Simulation summary

We ran optB88-vdW//rev-vdW-DF2 on the I adatom on Cl-precovered, Si-terminated CoSi2(111) (9.0 Cl/nm²) (1.12 nm² surface supercell) (remark: the same calculation in rev-vdW-DF2 missed its lab check on clean surfaces; the surface itself rearranges; the layer rearranges into a higher form than its reference, and a lower one may exist; may include a further rebuilding of the surface) and found that its adsorption energy (negative if bound) is -1.37 eV and its change in adsorption energy from the clean surface (positive if weaker) is 1.09 eV.
When CH3C(CH2)NH2 adsorbed on Ni/Si-terminated NiSi(010) (axes b < a < c) is calculated with rev-vdW-DF2 (remark: this method missed its lab check), the adsorption energy (negative if bound) is -2.41 eV and the formation energy (against CH4(g), NH3(g) and H2(g)) is 0.83 eV.